Computed values

formula	space group	system	functional	ionization energy [eV]
Cs2AgAsTe4	Fddd	(001) surface	r2SCAN+rVV10	4.20
TiSn6O8(1 1 0)	No. 216	-	r2SCAN+rVV10	5.46
Na7O3(OH)	No. 160	(11-20)-oriented surface	r²SCAN	3.01
Mg2SnSiP4(0 1 0)	No. 7	-	r2SCAN+rVV10	5.69
In2SnTe(1 1 0)	No. 122	-	r²SCAN	4.65
Ba2MgCl6(0001)	No. 147	-	r2SCAN+rVV10	7.05
TaSbO5	P21/c	(100) surface	r²SCAN	6.93
LaAlI6	P-1	(010) surface	r²SCAN	6.88
Al4RhF15(11-20)	No. 148	-	r²SCAN	8.67
TlAg2Zn2(AsO4)3(0 1 0)	No. 15	-	r²SCAN	5.93
Ni2ThO4(1 0 1)	No. 129	-	r2SCAN+U	5.24
KNiBO3(1 0 0)	No. 198	-	r2SCAN+U	5.36
KLaTe2(0001)	No. 166	-	r²SCAN	2.69
stannite Ag2CdGeSe4(0 0 1)	No. 121	-	PBEsol	5.10
ThP2O7(1 0 0)	No. 205	-	r²SCAN	7.83
CeMgZr3N6(1 3 0)	No. 36	-	r²SCAN	3.86
Li3SbSe4(1 0 0)	No. 33	-	r2SCAN+rVV10	5.61
CuMgGaSe3(0 1 0)	No. 9	-	r2SCAN+rVV10	5.29
HfTi3O8	P-1	(001) surface	r2SCAN+rVV10	7.04
BaSrTiO4(0 0 1)	No. 129	-	r²SCAN	3.39
AgZn2GaTe4(1 0 2)	No. 121	-	r²SCAN	5.32
Li4ZnGa2SnO8	P43212	(100) surface	r2SCAN+rVV10	5.70
orthorhombic CaTiO3(0 0 1)	-	-	r²SCAN	6.41
HfGeSe3(0001)	No. 148	-	r2SCAN+rVV10	4.97